| formula | system | theory | remark | result |
|---|---|---|---|---|
| amorphous In-Ga-Zn oxide (In:Ga:Zn = 4:2:3) | O atom (neighbours Ga at 1.92 Å (which has 4 O), In at 2.03 Å (4 O), In at 2.11 Å (5 O), Zn at 2.38 Å (5 O)), defect-free, quenched sample 6, 1 eV broadening, energy scale calibrated to ZnO's measured peak | r2SCAN with a full core hole | not checked against measurements; a learned potential made the glass | O K-edge σ_abs at peak 1 of 2 0.73 Mb; O K-edge XAS intensity at the top of peak 2 of 2 (as a cross section) 0.94 Mb |
| amorphous indium gallium zinc oxide with an atomic ratio of In:Ga:Zn = 3:2:1 | O atom (bonded to 1 In and 2 Ga; 2.93 Å from the defect) at an O vacancy holding one H (charge +1; as H on metal; the missing O was bonded to 1 In, 1 Ga and 1 Zn; nearest metals Ga at 1.7 Å, In at 2.0 Å, Zn at 3.2 Å, Ga at 3.2 Å and In at 3.7 Å) | LAK on r2SCAN geometries | such values missed their lab check; a learned potential made the glass; includes a lasting rearrangement of the glass | C_Q(¹⁷O) 5.11 MHz |
| OOH adsorbed on (CH3)3CN-precovered Mo(110) with 2.9 (CH3)3CN per nm² | slab area 1.75 × 10⁻¹⁴ cm² per cell | r2SCAN+rVV10//rev-vdW-DF2 | the same calculation in rev-vdW-DF2 missed its lab check on clean surfaces; an adsorbed state may be short-lived; only a state on top of the layer, and a chemisorbed one may have been missed | formation energy with H2O(g) and H2(g) as reference states 4.84 eV |
| the reaction Al(C2H5)Br* → AlBr* + C2H5* on Al-terminated D023-ZrAl3(110) | - | optB88-vdW//rev-vdW-DF2 | the same calculation in rev-vdW-DF2 missed its lab check | forward activation barrier from the adsorbed reactant 0.43 eV |
| amorphous indium gallium zinc oxide with an atomic ratio of In:Ga:Zn = 1:3:6 | Ga atom (with a share of the trapped electrons; neighbours O at 1.86, 1.87 and 1.94 Å; nearest metal Ga at 2.47 Å; 3.95 Å from the defect) at interstitial H (charge -1; as a hydroxyl; nearest metals Zn at 2.4 Å, In at 2.6 Å, Ga at 2.6 Å, Ga at 2.6 Å and Zn at 2.7 Å) | LAK ΔSCF on r2SCAN geometries | not checked against measurements; a learned potential made the glass; metals trap two of the electrons, and in HSE06 such forms are almost never as stable as charge +1; without the cell's charged background, about 0.2 eV higher per unit of positive charge | Ga 2p chemical shift in binding energy, referenced to the average of all Ga sites in the defect-free film -0.94 eV |
| adsorbate-free Cu(111) | band of the C-H stretch of CH3 bonded to N (mixed with the symmetric C-H stretch of CH3 bonded to Si; 2 modes per cell) at the reacting site after the step SiMe3(NMe2) → SiMe3* + NMe2*, computational cell 0.9 nm² in area | DFT-PBEsol | such values missed their lab check in r2SCAN+rVV10; the product may have lower forms | harmonic band position averaged over modes with intensities as weights 2896 cm^-1 |
| Sn replacing Cu at the (211) twin in θ-phase CuAl2 | solute coverage 1.36 atoms/nm² | PBEsol + Landauer transport | the same calculation in r2SCAN missed its lab check on pure metals' clean boundaries; may include another fault beside the boundary; a lower, rearranged form isn't counted; may not be converged | solute contribution to the specific grain boundary resistance 0.026 fΩ m²; resistance–area product (RA) 0.893 fΩ m²; mean reflection coefficient for electrons 46.8 %; area-normalised Landauer conductance, G/A 0.5244 ×10¹⁵ S/m² |
| gaseous ZnMe(OiPr) | name: isopropoxo(methyl)zinc | G0W0@ωB97X-D3(BJ)//ωB97X-D3(BJ) | not checked against measurements | binding energy of occupied level 2 counted down from the HOMO, degenerate levels counted once 9.8 eV; binding energy of occupied level 3 counted down from the HOMO, degenerate levels counted once 11.0 eV; binding energy of occupied level 4 counted down from the HOMO, degenerate levels counted once 12.6 eV; binding energy of occupied level 5 counted down from the HOMO, degenerate levels counted once 13.3 eV; binding energy of occupied level 6 counted down from the HOMO, degenerate levels counted once 13.8 eV; binding energy of occupied level 7 counted down from the HOMO, degenerate levels counted once 13.8 eV |